Calculations on Na5TaS4Br2 (Amm2, no. 38) with r²SCAN+rVV10 yield an E_hull of 46 meV atom⁻¹, a cohesive energy per atom of 3.89 eV atom⁻¹, a density of 3.08 g/cm³ and an E_form (SOC) of -1.445 eV atom⁻¹.
With r2SCAN meta-GGA, we obtain for Na5WO4N (Cmc21) a me*[001] of 1.6 m₀, an effective electron mass in the a direction of 1.6 m₀ and an effective electron mass in the b direction of 6.8 m₀.